Simulation summary

We ran r2SCAN+rVV10 with HSE06 band edges on I41/a SrMoO4(001) on I41/a CaMoO4(001) and found that its valence band offset ΔEv (positive if lower in the substrate) is -0.181 eV and its conduction band offset ΔEc (positive if lower in the substrate) is 0.181 eV. When the rhombohedral InSe(0001)/cubic PbS(100) heterojunction, coincidence cell 2 is calculated with r2SCAN+rVV10 with HSE06 band edges, the valence band offset ΔEv (positive if lower in the substrate) is -1.18 eV and the conduction band offset ΔEc (positive if lower in the substrate) is -0.500 eV. When the monoclinic LaNbO4(22-1)/orthorhombic Rb2P3(111) heterojunction is calculated with r2SCAN+rVV10 with HSE06 band edges, the valence band offset ΔEv (positive if lower in the substrate) is -3.70 eV and the conduction band offset ΔEc (positive if lower in the substrate) is 0.200 eV. We ran r2SCAN+rVV10 with HSE06 band edges on P21/c SrNb2O6(010) on Fd-3m Si(110) and found that its valence band offset ΔEv (positive if lower in the substrate) is -3.81 eV and its conduction band offset ΔEc (positive if lower in the substrate) is -0.413 eV. When C2/c Nb2O5(100) on Fm-3m LiBr(110) is calculated with r2SCAN+rVV10 with HSE06 band edges, the valence band offset ΔEv (positive if lower in the substrate) is -1.89 eV and the conduction band offset ΔEc (positive if lower in the substrate) is -3.92 eV. We ran r2SCAN+rVV10 with HSE06 band edges on the orthorhombic InGaN2(110) [wurtzite (10-10)]/tetragonal MgF2(101) heterojunction and found that its valence band offset ΔEv (positive if lower in the substrate) is 4.62 eV and its conduction band offset ΔEc (positive if lower in the substrate) is -3.42 eV. When the rhombohedral Bi2Te2S(0001)/rhombohedral KPrS2(0001) heterojunction is calculated with r2SCAN+rVV10 with HSE06 band edges (remark: 4f levels left out), the valence band offset ΔEv (positive if lower in the substrate) is -0.982 eV and the conduction band offset ΔEc (positive if lower in the substrate) is -3.82 eV. We ran r2SCAN+rVV10 with HSE06 band edges on P2/c NiWO4(120) on F-43m BN(110) and found that its valence band offset ΔEv (positive if lower in the substrate) is -0.808 eV and its conduction band offset ΔEc (positive if lower in the substrate) is -2.71 eV. When the rhombohedral Bi2Te3(0001)/orthorhombic DyCl3(010) heterojunction is calculated with r2SCAN+rVV10 with HSE06 band edges (remark: 4f levels left out), the valence band offset ΔEv (positive if lower in the substrate) is 3.09 eV and the conduction band offset ΔEc (positive if lower in the substrate) is -1.43 eV. We ran r2SCAN+rVV10 with HSE06 band edges on P31c Ge3N4(10-10) on R-3m KErTe2(10-11) (remark: 4f levels left out) and found that its valence band offset ΔEv (positive if lower in the substrate) is -0.989 eV and its conduction band offset ΔEc (positive if lower in the substrate) is 1.19 eV. When the hexagonal Ba4Ta2O9(0001)/hexagonal K3Bi(0001) heterojunction is calculated with r2SCAN+rVV10 with HSE06 band edges, the valence band offset ΔEv (positive if lower in the substrate) is -2.64 eV and the conduction band offset ΔEc (positive if lower in the substrate) is 2.79 eV. When the cubic ZnSe(110)/tetragonal BaTe2(112) heterojunction is calculated with r2SCAN+rVV10 with HSE06 band edges, the valence band offset ΔEv (positive if lower in the substrate) is -1.28 eV and the conduction band offset ΔEc (positive if lower in the substrate) is -0.0200 eV. We ran r2SCAN+rVV10 with HSE06 band edges on the cubic LiI(111)/rhombohedral YOF(0001) heterojunction and found that its valence band offset ΔEv (positive if lower in the substrate) is 2.07 eV and its conduction band offset ΔEc (positive if lower in the substrate) is 0.378 eV. We ran r2SCAN+rVV10 with HSE06 band edges on Cmcm Ca3VN3(100) on Ia-3 Lu2O3(100) and found that its valence band offset ΔEv (positive if lower in the substrate) is 3.04 eV and its conduction band offset ΔEc (positive if lower in the substrate) is -0.765 eV. We ran r2SCAN+rVV10 with HSE06 band edges on I-42d SiO2(100) on I4/mmm Li2CN2(101) and found that its valence band offset ΔEv (positive if lower in the substrate) is -2.30 eV and its conduction band offset ΔEc (positive if lower in the substrate) is 0.604 eV. When P63/mmc MoS2(0001) on Fm-3m SrF2(111) is calculated with r2SCAN+rVV10 with HSE06 band edges, the valence band offset ΔEv (positive if lower in the substrate) is 3.80 eV and the conduction band offset ΔEc (positive if lower in the substrate) is -3.82 eV.